First-principles data

compound, space group, case, functional, remark, quadrupole coupling eQVzz/h of ⁹¹Zr [MHz], field-gradient asymmetry η
monoclinic ZrO2, "P21/c, No. 14", "F_O-Cl_O complex, charge +1, spin 1/2, on the O site with 3 Zr at a mean 2.09 Å and the O site with 3 Zr at a mean 2.09 Å, about C1 symmetry, nucleus: Zr with 5 O at 2.11 to 2.21 Å, 1 F at 2.30 Å and 1 Cl at 2.45 Å, with the most spin", HSE06, not checked against measurements, -45.7, 0.56